Task: estimate the DFT-PBE result for CaRh2O4 [Fd-3m] (uniaxially strained by +4.5% along [111], zero transverse strain).
Answer: uniaxial stress (+ tensile, − compressive) 9.777 GPa

Q: What does r2SCAN+D3(BJ) give for Mo4Se5Te3 [Pm]?
A: The formation energy is -0.6 eV per atom.

Task: estimate the vdW-DF-cx result for Pd2AuAg [C2/m].
Answer: formation energy -0.1 eV per atom

Task: estimate the DFT-PBE result for Sr2HfRuO6 [P4/mmm].
Answer: lattice parameter a 5.722 angstrom, unit cell dimension c 4.057 angstrom, mass density 6.886 g/cc, mean nearest-neighbour distance 2.176 angstrom, shortest bond length from Ru to its first coordination sphere 1.991 angstrom and largest Ru–ligand distance in the first coordination shell 2.028 angstrom